Simulation summary

Calculations on the reaction CHCHCHCHCHO* → CHCHCHCCHO* + H* on Ir(111) with RPBE//rev-vdW-DF2 yield a forward activation barrier from the adsorbed reactant of 0.54 eV.